First-principles data

At the HSE06 (relaxed in HSE06) + transition-state theory with r2SCAN prefactors level, an O vacancy occupied by a single H atom in a-InGaZnO$_{4}$ (mean over sites) (remark: a learned potential made the glass; not checked against measurements; in r2SCAN it would probably ionise first at some sites) shows a log10(rate/s⁻¹) at T = 100 °C, metal-bound H hopping to another metal by the lowest-barrier path, charge +1 of -11.3, a log10(rate/s⁻¹) at T = 250 °C, metal-bound H hopping to another metal by the lowest-barrier path, charge +1 of -4.3 and a log10(rate/s⁻¹) at T = 400 °C, metal-bound H hopping to another metal by the lowest-barrier path, charge +1 of -0.4.